Computed values

Crystal; Space group; System; Theory; Remark; Result
Sb11Sn; P3m1; Ge substitutional on Sn (Ge_Sn), 1/4 substitution; DFT (r2SCAN); -; density of states N(E) averaged over approximately EF ± 0.4 eV 0.230 states/eV per atom
UFe8Al4; C2/m; neutral Al-on-Fe antisite (site 2 of 2), 26-atom cell; LDA+SOC; doubtful; "density of states N(E) averaged over approximately EF ± 0.4 eV 1.109 states/eV per atom; total spin moment per cell 19.16 Bohr magnetons; largest on-site spin moment 1.951 Bohr magnetons; maximum absolute site-resolved orbital moment m_orb 0.630 Bohr magnetons"
Mo2S8TaTi; P-6m2; Re substitutional on Mo (Re_Mo), 1/6 substitution; r²SCAN+rVV10; -; "density of states N(E) averaged over approximately EF ± 0.4 eV 0.367 states/eV per atom; spin polarisation near the Fermi level -8.97 %; largest on-site spin moment 0.159 Bohr magnetons"
AlCNb2 MAX phase; P6_3/mmc; Cd substitutional on Al (Cd_Al), 1/8 substitution; hybrid DFT (HSE06); -; density of states N(E) averaged over approximately EF ± 0.4 eV 0.312 states/eV per atom